Relaxed structures from a DFT study of the reaction O-H* + Ti(NMe2)4 → O-Ti(NMe2)3* + HNMe2 (first ligand exchange) on hydroxylated bixbyite Y2O3(111), with 3.1 bridging OH per nm²

They can include metastable forms and reference structures, such as a clean host or a free molecule. Learned potentials proposed many of the starting structures, and made any amorphous part.

A slab (C8H36N4O78TiY48), relaxed in r2SCAN+rVV10 with the first 49 atoms held:
175
Lattice="14.9658 0 0 -7.4829 12.9608 0 0 0 30" pbc="T T F"
H -1.825 3.313 6.002
H 5.525 9.718 6.001
H -3.696 12.884 6
H 0.259 6.599 6.153
H -1.896 9.438 6.152
H 1.63 9.884 6.155
O -1.912 3.443 6.949
O 5.454 9.577 6.948
O -3.539 12.894 6.947
O 0.044 6.606 7.089
O -1.782 9.615 7.089
O 1.737 9.692 7.09
O 3.625 6.319 7.573
O -3.821 6.657 7.573
O 0.195 12.936 7.573
O 10.947 0.073 7.771
O 9.253 3.141 7.771
O 2.074 3.438 7.77
O 5.58 3.372 7.772
O 7.615 6.438 7.772
O 9.425 9.44 7.77
Y -1.958 5.545 8.085
Y 3.656 8.487 8.086
Y -1.699 11.879 8.085
Y 3.739 2.058 8.239
Y 7.326 2.067 8.162
Y 11.31 2.204 8.24
Y 9.509 5.306 8.162
Y 5.612 5.577 8.162
Y 7.398 8.688 8.24
Y 1.765 5.472 8.427
Y -0.001 8.637 8.361
Y -3.624 8.691 8.426
Y 1.857 11.748 8.427
Y 0.221 2.395 8.503
Y -5.519 11.567 8.505
Y 5.295 11.95 8.504
O 1.839 0.818 8.775
O 13.335 1.179 8.775
O 7.274 10.954 8.776
O 5.481 0.798 9.087
O 11.531 4.343 9.086
O -0.263 4.528 9.118
O 5.435 7.81 9.087
O 3.69 10.464 9.118
O -3.429 10.92 9.118
O -1.657 7.545 9.301
O 1.773 7.75 9.302
O -0.12 10.617 9.302
O 7.575 2.312 10.307
O 5.694 5.238 10.307
O 9.175 5.392 10.303
O 11.027 1.932 10.477
O 3.641 2.439 10.484
O 7.774 8.582 10.47
O -4.033 8.591 10.637
O 1.991 12.16 10.639
O 0.228 2.155 10.739
O 2.044 5.152 10.65
O -5.736 11.673 10.736
O 5.506 12.084 10.73
Y 2.1 0.943 11.125
Y 13.099 1.337 11.081
Y 7.25 10.662 11.108
Y 5.611 1.341 11.19
Y 10.99 4.191 11.185
Y 5.827 7.418 11.187
Y -3.74 10.768 11.323
Y 3.729 10.804 11.322
Y 0.028 4.343 11.361
Y 7.475 4.317 11.351
Y 9.129 1.219 11.492
Y 3.966 4.434 11.509
Y 1.868 7.303 11.526
Y 9.33 7.298 11.451
Y -2.08 7.658 11.548
Y 0.226 10.941 11.53
O -0.215 6.494 11.925
O 1.972 9.538 11.9
O -1.74 9.875 11.917
O 12.938 3.467 11.998
O 5.482 9.461 12.003
O -3.451 12.952 11.984
O 7.192 0.072 12.192
O 11.304 6.189 12.2
O 3.943 6.698 12.175
O 5.796 3.234 12.387
O 9.275 3.401 12.393
O 7.385 6.329 12.384
O 13.182 0.867 13.341
O 7.611 10.973 13.343
O 1.634 1.083 13.351
O 9.438 7.865 13.545
O -4.036 10.61 13.533
O 3.766 11.152 13.529
O 9.543 0.849 13.599
O 0.213 4.15 13.63
O 3.448 4.286 13.616
O 1.65 7.493 13.788
O 0.198 10.665 13.829
O -1.868 7.754 13.91
Y -1.707 3.018 14.129
Y -1.941 10.003 14.147
Y 2.164 9.67 14.155
Y 5.609 9.859 14.209
Y -3.868 12.874 14.185
Y -0.096 6.303 14.306
Y -7.464 12.943 14.29
Y 3.645 6.44 14.4
Y -3.852 6.695 14.381
Y 0.075 12.913 14.425
Y 9.363 3.062 14.538
Y 5.463 3.33 14.536
Y 7.614 6.578 14.54
Y 11.306 0.137 14.592
Y 9.144 9.744 14.573
Y 1.996 3.108 14.742
O 7.369 2.204 14.928
O 9.4 5.291 14.937
O 5.708 5.521 14.919
O 3.998 8.587 14.868
O -1.942 12.121 14.866
O 3.875 1.911 14.956
O -2.24 5.101 15.035
O 11.386 2.344 15.103
O 7.26 8.671 15.087
O -0.074 1.98 15.532
O 1.861 5.389 15.608
O 5.731 11.893 15.559
O -5.703 11.968 15.56
O -4.072 8.667 15.736
O 2.016 11.981 15.699
H -2.659 4.773 15.84
H 0.196 8.987 16.139
H 1.736 8.085 16.356
H -0.254 2.023 16.476
H 5.835 11.686 16.492
H -5.578 12.183 16.489
H 1.931 11.809 16.64
H 4.207 4.397 16.737
N 0.002 6.938 16.736
C 0.718 8.205 16.743
H -3.875 8.664 16.675
H -1.478 3.923 17.005
H -1.824 7.973 17.006
H 4.408 2.681 17.174
N 2.409 3.395 17.246
H 4.3 6.396 17.187
C 3.846 3.601 17.401
Ti 1.396 5.305 17.364
H -1.863 6.259 17.441
C -1.239 7.151 17.457
H 2.535 1.331 17.684
H 3.81 7.988 17.779
H 0.807 8.637 17.753
C 3.868 6.921 18.041
H 0.978 2.098 18.089
C 2.058 2.252 18.065
C -1.279 3.834 18.073
H -1.287 2.754 18.32
H 4.112 3.914 18.424
N -0.036 4.457 18.409
N 2.577 6.387 18.417
H -1.078 7.422 18.515
H -2.14 4.267 18.612
H 4.592 6.821 18.863
H 2.387 2.359 19.112
C 2.095 7.012 19.631
H 2.177 8.107 19.569
C 0.28 4.234 19.805
H 1.045 6.775 19.812
H 1.309 4.526 20.032
H 0.185 3.171 20.075
H -0.388 4.799 20.475
H 2.673 6.693 20.512

A slab (C8H36N4O78TiY48), relaxed in r2SCAN+rVV10 with the first 49 atoms held:
175
Lattice="14.9658 0 0 -7.4829 12.9608 0 0 0 30" pbc="T T F"
H -1.825 3.313 6.002
H 5.525 9.718 6.001
H -3.696 12.884 6
H 0.259 6.599 6.153
H -1.896 9.438 6.152
H 1.63 9.884 6.155
O -1.912 3.443 6.949
O 5.454 9.578 6.948
O -3.539 12.894 6.947
O 0.044 6.606 7.089
O -1.782 9.615 7.089
O 1.737 9.692 7.09
O 3.625 6.319 7.573
O -3.821 6.657 7.573
O 0.195 12.936 7.573
O 10.947 0.073 7.771
O 9.253 3.142 7.771
O 2.074 3.438 7.77
O 5.58 3.372 7.772
O 7.615 6.438 7.772
O 9.425 9.44 7.77
Y -1.958 5.546 8.085
Y 3.656 8.487 8.086
Y -1.699 11.879 8.085
Y 3.739 2.058 8.239
Y 7.326 2.067 8.162
Y 11.31 2.204 8.24
Y 9.509 5.306 8.162
Y 5.612 5.577 8.162
Y 7.398 8.688 8.24
Y 1.765 5.472 8.426
Y -0.001 8.637 8.362
Y -3.624 8.691 8.426
Y 1.857 11.748 8.427
Y 0.221 2.395 8.503
Y -5.519 11.567 8.505
Y 5.295 11.95 8.504
O 1.839 0.818 8.775
O 13.334 1.179 8.775
O 7.274 10.954 8.776
O 5.481 0.798 9.087
O 11.531 4.343 9.086
O -0.264 4.528 9.118
O 5.435 7.81 9.087
O 3.69 10.464 9.118
O -3.429 10.92 9.118
O -1.657 7.545 9.301
O 1.773 7.75 9.302
O -0.12 10.617 9.302
O 7.572 2.31 10.308
O 5.7 5.243 10.309
O 9.176 5.397 10.308
O 11.024 1.928 10.478
O 3.643 2.445 10.477
O 7.78 8.578 10.478
O 2.046 5.158 10.644
O -4.037 8.605 10.644
O 1.989 12.148 10.645
O 0.23 2.148 10.731
O -5.736 11.683 10.733
O 5.504 12.081 10.733
Y 2.104 0.945 11.108
Y 13.092 1.345 11.109
Y 7.251 10.661 11.11
Y 5.617 1.34 11.189
Y 10.994 4.188 11.189
Y 5.837 7.422 11.19
Y 0.006 4.32 11.323
Y -3.742 10.79 11.322
Y 3.735 10.801 11.324
Y 7.482 4.317 11.353
Y 9.13 1.213 11.491
Y 3.97 4.442 11.491
Y 1.876 7.292 11.538
Y 9.346 7.296 11.49
Y -2.104 7.684 11.537
Y 0.224 10.935 11.539
O -0.224 6.487 11.912
O 1.973 9.519 11.914
O -1.752 9.906 11.914
O 4.028 0.017 12.005
O 12.934 3.475 12.007
O 5.486 9.459 12.009
O 7.185 0.059 12.194
O 11.319 6.188 12.193
O 3.943 6.703 12.193
O 5.787 3.231 12.391
O 9.271 3.391 12.39
O 7.39 6.329 12.39
O 13.173 0.87 13.337
O 1.652 1.11 13.335
O 7.622 10.97 13.338
O 0.275 4.123 13.532
O -4.051 10.658 13.531
O 3.771 11.134 13.533
O 9.534 0.825 13.591
O 3.433 4.285 13.59
O 9.482 7.84 13.59
O 1.64 7.461 13.862
O -1.839 7.804 13.86
O 0.196 10.645 13.863
Y -0.208 6.239 14.149
Y -1.749 3.152 14.218
Y 2.18 9.656 14.15
Y 5.625 9.865 14.22
Y -1.978 10.015 14.152
Y -3.876 12.897 14.212
Y 7.481 12.959 14.268
Y 3.654 6.43 14.429
Y -3.738 6.575 14.427
Y 0.083 12.905 14.429
Y 9.351 3.05 14.538
Y 5.45 3.331 14.539
Y 7.645 6.569 14.539
Y 11.328 0.142 14.575
Y 1.942 3.073 14.574
Y 9.173 9.735 14.571
O 7.345 2.19 14.931
O -2.062 5.193 14.887
O 9.393 5.262 14.93
O 5.709 5.498 14.93
O 4.013 8.573 14.887
O -1.954 12.145 14.888
O 3.818 1.964 15.091
O 11.35 2.323 15.086
O 7.277 8.663 15.087
O -0.048 2.02 15.546
O -5.703 11.996 15.547
O 5.757 11.898 15.551
O 1.891 5.202 15.713
O -3.91 8.73 15.709
O 2.028 11.992 15.713
H -0.272 1.85 16.48
H 5.996 11.789 16.489
H -5.728 12.28 16.476
H 1.792 5.328 16.66
H -3.755 8.744 16.657
H 1.97 11.844 16.661
H 3.312 1.057 17.221
H 12.355 2.216 17.204
H 6.744 9.577 17.264
H 8.28 10.387 17.532
H 12.325 0.503 17.615
H 1.951 2.036 17.752
C 12.593 1.492 17.994
C 7.326 10.14 18.004
H -4.153 11.543 17.98
C 2.636 1.244 18.065
H -0.631 3.593 18.09
H 4.682 10.587 18.296
N 13.996 1.522 18.371
N 6.646 11.351 18.435
N 1.888 0.06 18.456
C -4.718 11.929 18.842
H 3.241 1.623 18.901
H 11.942 1.719 18.854
C -0.589 2.831 18.882
H 7.524 9.465 18.851
Ti 0.053 0.013 18.989
C 5.362 11.034 19.036
H 0.428 2.813 19.281
H -5.29 11.098 19.267
H 4.878 11.932 19.429
H -3.986 12.253 19.595
H -1.261 3.155 19.689
H 5.468 10.318 19.864
N 0 0.159 20.903
H 12.956 0.779 20.859
H -5.497 12.588 21.325
C 13.748 0.552 21.577
C -6.413 12.874 21.841
H 13.903 1.452 22.191
H 5.895 12.722 22.246
H 1.289 0.81 22.441
H -6.669 12.07 22.547

A slab (C6H29N3O78TiY48), relaxed in r2SCAN+rVV10 with the first 49 atoms held:
165
Lattice="14.9658 0 0 -7.4829 12.9608 0 0 0 30" pbc="T T F"
H -1.825 3.313 6.002
H 5.525 9.718 6.001
H -3.696 12.884 6
H 0.259 6.599 6.153
H -1.896 9.438 6.152
H 1.63 9.884 6.155
O -1.912 3.443 6.949
O 5.454 9.577 6.948
O -3.539 12.894 6.947
O 0.044 6.606 7.089
O -1.782 9.615 7.089
O 1.737 9.692 7.09
O 3.625 6.319 7.573
O -3.821 6.657 7.573
O 0.195 12.936 7.573
O 10.947 0.073 7.771
O 9.253 3.141 7.771
O 2.074 3.438 7.77
O 5.58 3.372 7.772
O 7.615 6.438 7.772
O 9.425 9.44 7.77
Y -1.958 5.545 8.085
Y 3.656 8.487 8.086
Y -1.699 11.879 8.085
Y 3.739 2.058 8.239
Y 7.326 2.067 8.162
Y 11.31 2.204 8.24
Y 9.509 5.306 8.162
Y 5.612 5.577 8.162
Y 7.398 8.688 8.24
Y 1.765 5.472 8.427
Y -0.001 8.637 8.361
Y -3.624 8.691 8.426
Y 1.857 11.748 8.427
Y 0.221 2.395 8.503
Y -5.519 11.567 8.505
Y 5.295 11.95 8.504
O 1.839 0.818 8.775
O 13.335 1.179 8.775
O 7.274 10.954 8.776
O 5.481 0.798 9.087
O 11.531 4.343 9.086
O -0.263 4.528 9.118
O 5.435 7.81 9.087
O 3.69 10.464 9.118
O -3.429 10.92 9.118
O -1.657 7.545 9.301
O 1.773 7.75 9.302
O -0.12 10.617 9.302
O 7.566 2.317 10.306
O 5.696 5.241 10.307
O 9.167 5.395 10.304
O 11.026 1.927 10.475
O 3.639 2.439 10.479
O 7.776 8.581 10.476
O 2.04 5.155 10.644
O -4.04 8.608 10.648
O 1.994 12.153 10.64
O 0.229 2.149 10.734
O -5.728 11.676 10.74
O 5.506 12.084 10.734
Y 2.101 0.94 11.111
Y 13.094 1.346 11.11
Y 7.253 10.664 11.109
Y 5.615 1.34 11.189
Y 10.988 4.186 11.183
Y 5.83 7.422 11.188
Y 0 4.324 11.324
Y -3.724 10.781 11.346
Y 3.735 10.807 11.322
Y 7.476 4.318 11.358
Y 9.128 1.219 11.479
Y 3.968 4.438 11.486
Y 1.871 7.288 11.53
Y 9.336 7.294 11.479
Y -2.111 7.694 11.543
Y 0.229 10.941 11.535
O -0.236 6.491 11.914
O 1.978 9.517 11.902
O -1.724 9.901 11.914
O 4.026 0.014 12.014
O 12.928 3.475 12.007
O 5.485 9.462 12.007
O 7.188 0.067 12.187
O 11.302 6.18 12.182
O 3.941 6.698 12.185
O 5.781 3.228 12.393
O 9.268 3.396 12.388
O 7.379 6.33 12.389
O 13.184 0.876 13.347
O 1.642 1.109 13.346
O 7.614 10.982 13.342
O 0.266 4.13 13.535
O 3.763 11.135 13.537
O 9.54 0.845 13.573
O 3.43 4.28 13.585
O 9.464 7.831 13.579
O -4.012 10.634 13.575
O 1.641 7.456 13.83
O -1.901 7.799 13.858
O 0.237 10.675 13.863
Y 2.187 9.638 14.129
Y -1.759 3.159 14.213
Y -0.22 6.249 14.15
Y 5.619 9.86 14.213
Y -1.892 10.017 14.211
Y -3.866 12.893 14.215
Y 14.964 -0.001 14.281
Y 3.647 6.424 14.419
Y -3.766 6.555 14.393
Y 0.097 12.93 14.428
Y 9.351 3.051 14.537
Y 5.441 3.326 14.545
Y 7.624 6.573 14.539
Y 11.317 0.161 14.571
Y 1.947 3.079 14.572
Y 9.159 9.722 14.562
O 7.346 2.202 14.926
O -2.076 5.197 14.886
O 9.368 5.259 14.925
O 5.697 5.493 14.926
O 4.01 8.564 14.872
O -1.939 12.174 14.891
O 3.803 1.963 15.102
O 11.354 2.329 15.099
O 7.264 8.67 15.082
O -5.718 11.979 15.539
O -0.052 2.033 15.561
O 5.743 11.906 15.557
O 1.875 5.222 15.695
O 2.035 12.117 15.746
O -4.113 8.669 15.865
H 0.395 8.182 15.969
H -0.282 2.036 16.494
H -1.004 7.166 16.468
H 5.854 11.698 16.489
H -5.584 12.137 16.477
H 1.791 5.359 16.643
C -0.429 8.073 16.7
N -1.301 9.24 16.721
H 1.991 11.993 16.696
H 0.348 10.558 16.793
H -3.463 11.664 17.145
H 10.312 5.975 17.168
C -0.585 10.354 17.34
H -1.183 11.264 17.301
Ti -3.174 8.786 17.351
H 11.797 5.089 17.538
H 0.057 7.898 17.672
C 11.095 5.844 17.919
N -3.203 7.096 18.202
C -3.773 11.536 18.187
H -4.794 11.941 18.31
H -0.316 10.145 18.388
N -3.694 10.155 18.598
H 10.619 5.442 18.825
H -3.113 12.175 18.793
H -1.466 6.24 19.057
C -2.24 6.989 19.277
H -1.734 7.949 19.448
C -4.078 9.986 19.98
H -2.723 6.703 20.222
H -5.111 10.322 20.153
H -4.02 8.937 20.272
H -3.431 10.569 20.652

A slab (C6H29N3O78TiY48), relaxed in r2SCAN+rVV10 with the first 49 atoms held:
165
Lattice="14.9658 0 0 -7.4829 12.9608 0 0 0 30" pbc="T T F"
H -1.825 3.313 6.002
H 5.525 9.718 6.001
H -3.696 12.884 6
H 0.259 6.599 6.153
H -1.896 9.438 6.152
H 1.63 9.884 6.155
O -1.912 3.443 6.949
O 5.454 9.577 6.948
O -3.539 12.894 6.947
O 0.044 6.606 7.089
O -1.782 9.615 7.089
O 1.737 9.692 7.09
O 3.625 6.319 7.573
O -3.821 6.657 7.573
O 0.195 12.936 7.573
O 10.947 0.073 7.771
O 9.253 3.141 7.771
O 2.074 3.438 7.77
O 5.58 3.372 7.772
O 7.615 6.438 7.772
O 9.425 9.44 7.77
Y -1.958 5.545 8.085
Y 3.656 8.487 8.086
Y -1.699 11.879 8.085
Y 3.739 2.058 8.239
Y 7.326 2.067 8.162
Y 11.31 2.204 8.24
Y 9.509 5.306 8.162
Y 5.612 5.577 8.162
Y 7.398 8.688 8.24
Y 1.765 5.472 8.427
Y -0.001 8.637 8.361
Y -3.624 8.691 8.426
Y 1.857 11.748 8.427
Y 0.221 2.395 8.503
Y -5.519 11.567 8.505
Y 5.295 11.95 8.504
O 1.839 0.818 8.775
O 13.335 1.179 8.775
O 7.274 10.954 8.776
O 5.481 0.798 9.087
O 11.531 4.343 9.086
O -0.263 4.528 9.118
O 5.435 7.81 9.087
O 3.69 10.464 9.118
O -3.429 10.92 9.118
O -1.657 7.545 9.301
O 1.773 7.75 9.302
O -0.12 10.617 9.302
O 7.566 2.317 10.307
O 5.696 5.241 10.307
O 9.166 5.395 10.304
O 11.026 1.927 10.474
O 3.639 2.439 10.479
O 7.776 8.581 10.476
O 2.04 5.155 10.644
O -4.04 8.609 10.649
O 1.994 12.153 10.64
O 0.229 2.149 10.734
O -5.728 11.676 10.74
O 5.507 12.083 10.734
Y 2.101 0.94 11.111
Y 13.094 1.346 11.11
Y 7.253 10.663 11.109
Y 5.615 1.339 11.189
Y 10.987 4.186 11.183
Y 5.831 7.422 11.188
Y 0 4.324 11.324
Y -3.724 10.781 11.346
Y 3.735 10.807 11.322
Y 7.476 4.317 11.359
Y 9.128 1.219 11.479
Y 3.968 4.438 11.487
Y 1.872 7.288 11.53
Y 9.336 7.294 11.479
Y -2.11 7.694 11.543
Y 0.229 10.941 11.534
O -0.236 6.491 11.913
O 1.978 9.518 11.901
O -1.725 9.902 11.914
O 4.025 0.014 12.015
O 12.927 3.475 12.006
O 5.485 9.461 12.008
O 7.189 0.067 12.187
O 11.302 6.18 12.181
O 3.941 6.698 12.185
O 5.78 3.228 12.394
O 9.268 3.395 12.387
O 7.379 6.33 12.389
O 13.183 0.876 13.346
O 1.641 1.109 13.347
O 7.615 10.981 13.343
O 0.267 4.129 13.534
O 3.764 11.136 13.537
O 9.54 0.844 13.573
O 3.429 4.281 13.587
O 9.464 7.831 13.578
O -4.013 10.634 13.577
O 1.642 7.455 13.828
O -1.901 7.799 13.858
O 0.236 10.675 13.862
Y -0.22 6.249 14.15
Y 2.188 9.639 14.128
Y -1.759 3.158 14.212
Y 5.62 9.859 14.213
Y -1.892 10.018 14.21
Y -3.866 12.894 14.216
Y 14.963 -0.001 14.281
Y 3.646 6.425 14.419
Y -3.766 6.553 14.392
Y 0.097 12.93 14.427
Y 9.351 3.05 14.537
Y 5.441 3.326 14.545
Y 7.623 6.572 14.539
Y 11.318 0.16 14.571
Y 1.945 3.08 14.573
Y 9.162 9.72 14.568
O 7.345 2.202 14.926
O -2.075 5.196 14.883
O 9.367 5.257 14.922
O 5.697 5.493 14.926
O 4.01 8.565 14.872
O -1.939 12.176 14.888
O 3.802 1.965 15.103
O 11.354 2.329 15.1
O 7.265 8.67 15.084
O -5.718 11.981 15.541
O -0.053 2.033 15.561
O 5.744 11.906 15.558
O 1.864 5.225 15.697
O 2.038 12.111 15.744
H 0.405 8.218 15.928
O -4.113 8.661 15.868
H -0.284 2.038 16.494
H -0.956 7.176 16.473
H 5.852 11.699 16.49
H -5.596 12.144 16.48
H 1.781 5.361 16.644
C -0.397 8.098 16.682
N -1.296 9.243 16.717
H 1.995 11.981 16.694
H 0.32 10.601 16.783
H 10.315 5.938 17.156
H -3.532 11.594 17.17
Ti -3.158 8.743 17.346
C -0.604 10.372 17.336
H -1.223 11.268 17.304
H 11.801 5.034 17.473
H 0.118 7.943 17.643
C 11.118 5.792 17.882
N -3.159 7.034 18.159
C -3.814 11.457 18.22
H -0.322 10.165 18.381
H -4.844 11.83 18.365
N -3.684 10.078 18.623
H 10.664 5.385 18.798
H -3.157 12.114 18.809
H -1.397 6.158 18.939
C -2.164 6.902 19.202
H -1.653 7.857 19.38
C -4.01 9.89 20.018
H -2.618 6.592 20.154
H -5.046 10.194 20.233
H -3.909 8.842 20.3
H -3.356 10.489 20.669

A slab (C6H29N3O78TiY48), relaxed in r2SCAN+rVV10 with the first 49 atoms held:
165
Lattice="14.9658 0 0 -7.4829 12.9608 0 0 0 30" pbc="T T F"
H -1.825 3.313 6.002
H 5.525 9.718 6.001
H -3.696 12.884 6
H 0.259 6.599 6.153
H -1.896 9.438 6.152
H 1.63 9.884 6.155
O -1.912 3.443 6.949
O 5.454 9.577 6.948
O -3.539 12.894 6.947
O 0.044 6.606 7.089
O -1.782 9.615 7.089
O 1.737 9.692 7.09
O 3.625 6.319 7.573
O -3.821 6.657 7.573
O 0.195 12.936 7.573
O 10.947 0.073 7.771
O 9.253 3.141 7.771
O 2.074 3.438 7.77
O 5.58 3.372 7.772
O 7.615 6.438 7.772
O 9.425 9.44 7.77
Y -1.958 5.545 8.085
Y 3.656 8.487 8.086
Y -1.699 11.879 8.085
Y 3.739 2.058 8.239
Y 7.326 2.067 8.162
Y 11.31 2.204 8.24
Y 9.509 5.306 8.162
Y 5.612 5.577 8.162
Y 7.398 8.688 8.24
Y 1.765 5.472 8.427
Y -0.001 8.637 8.361
Y -3.624 8.691 8.426
Y 1.857 11.748 8.427
Y 0.221 2.395 8.503
Y -5.519 11.567 8.505
Y 5.295 11.95 8.504
O 1.839 0.818 8.775
O 13.335 1.179 8.775
O 7.274 10.954 8.776
O 5.481 0.798 9.087
O 11.531 4.343 9.086
O -0.263 4.528 9.118
O 5.435 7.81 9.087
O 3.69 10.464 9.118
O -3.429 10.92 9.118
O -1.657 7.545 9.301
O 1.773 7.75 9.302
O -0.12 10.617 9.302
O 7.566 2.317 10.306
O 5.696 5.241 10.307
O 9.167 5.395 10.304
O 11.026 1.928 10.474
O 3.639 2.439 10.479
O 7.775 8.581 10.476
O 2.04 5.155 10.644
O -4.04 8.609 10.649
O 1.994 12.154 10.64
O 0.229 2.148 10.735
O -5.728 11.676 10.741
O 5.506 12.084 10.734
Y 2.101 0.94 11.111
Y 13.094 1.346 11.11
Y 7.252 10.664 11.108
Y 5.615 1.34 11.189
Y 10.987 4.186 11.183
Y 5.83 7.422 11.189
Y 0 4.324 11.325
Y -3.723 10.782 11.346
Y 3.734 10.808 11.323
Y 7.476 4.318 11.358
Y 9.128 1.219 11.479
Y 3.968 4.438 11.487
Y 1.871 7.288 11.529
Y 9.336 7.294 11.478
Y -2.11 7.694 11.542
Y 0.229 10.942 11.535
O -0.236 6.491 11.913
O 1.978 9.517 11.901
O -1.724 9.901 11.914
O 4.026 0.015 12.015
O 12.928 3.475 12.007
O 5.485 9.462 12.008
O 7.188 0.067 12.187
O 11.303 6.18 12.181
O 3.941 6.698 12.185
O 5.78 3.228 12.393
O 9.269 3.397 12.388
O 7.38 6.331 12.388
O 13.182 0.876 13.348
O 1.642 1.109 13.347
O 7.614 10.982 13.343
O 0.266 4.13 13.535
O 3.762 11.136 13.538
O 9.541 0.846 13.572
O 3.429 4.28 13.586
O 9.463 7.832 13.577
O -4.012 10.635 13.575
O 1.641 7.455 13.83
O -1.9 7.799 13.857
O 0.238 10.676 13.863
Y 2.187 9.637 14.127
Y -1.76 3.16 14.213
Y -0.221 6.25 14.15
Y 5.619 9.86 14.213
Y -1.891 10.017 14.211
Y -3.866 12.893 14.217
Y 14.963 0.001 14.28
Y 3.647 6.423 14.419
Y -3.766 6.556 14.391
Y 0.098 12.932 14.428
Y 9.35 3.052 14.537
Y 5.442 3.326 14.545
Y 7.623 6.573 14.537
Y 11.317 0.161 14.574
Y 1.946 3.08 14.574
Y 9.16 9.722 14.562
O 7.345 2.203 14.93
O -2.077 5.197 14.883
O 9.368 5.26 14.925
O 5.697 5.493 14.928
O 4.011 8.563 14.87
O -1.939 12.174 14.891
O 3.803 1.964 15.104
O 11.353 2.33 15.1
O 7.265 8.669 15.081
O -5.717 11.979 15.541
O -0.053 2.034 15.56
O 5.742 11.905 15.561
O 1.872 5.223 15.697
O 2.032 12.126 15.749
O -4.109 8.673 15.861
H 0.405 8.168 15.98
H -0.285 2.037 16.493
H -0.998 7.157 16.477
H 5.864 11.696 16.491
H -5.59 12.136 16.48
H 1.785 5.36 16.644
C -0.424 8.064 16.707
N -1.295 9.231 16.718
H 1.985 12.002 16.7
H 0.361 10.539 16.798
H 10.326 5.961 17.138
H -3.453 11.652 17.125
Ti -3.17 8.78 17.347
C -0.581 10.348 17.333
H -1.173 11.261 17.268
H 11.796 5.073 17.558
H 0.057 7.893 17.683
C 11.089 5.837 17.91
N -3.207 7.088 18.192
C -3.74 11.536 18.175
H -4.752 11.955 18.321
H -0.332 10.155 18.388
N -3.671 10.156 18.594
H 10.587 5.45 18.809
H -3.055 12.17 18.759
H -1.488 6.227 19.079
C -2.259 6.985 19.282
H -1.748 7.942 19.449
C -4.03 9.999 19.984
H -2.756 6.713 20.224
H -5.049 10.37 20.177
H -4.001 8.948 20.274
H -3.352 10.56 20.645
